Calculated properties

MS-PBEl run on NbW3Mo (#42) finished: density of states within about 0.2 eV of the Fermi level = 0.435 states/eV per atom
PBEsol run on IrCo5Ni (#65) finished: magnetic moment = 1.2 μB per atom
r2SCAN run on Ga2Al2P3Sb (#160) finished: hole mass (harmonic mean over directions) = 0.271 m_e, shear modulus (Hill average) = 46.70 GPa, Young's modulus (Hill average) = 116.3 GPa, elastic constant C11 = 145.1 GPa, elastic constant C12 = 43.38 GPa
HSE06 run on La2NiSb (#62), uniaxially strained by -2% along [001] finished: calculated band gap = 0.0 eV
PBEsol run on MnFe4Pt4Ni (#99) finished: lattice constant a = 2.682 Å, lattice constant c = 18.18 Å, density = 14.19 g/cm³, mean distance to the nearest neighbour = 2.606 Å
SCAN run on Sc3Al (#221) finished: density of states within about 0.2 eV of the Fermi level = 1.444 states/eV per atom, mean Fermi velocity = 2.344 10⁵ m/s
PBEsol run on BeHgZn8Se6Te4 (#5) finished: formation energy = -0.5 eV per atom
HSE06 run on Ga2Al2As3Sb (#156) finished: electron effective mass = 0.10 electron masses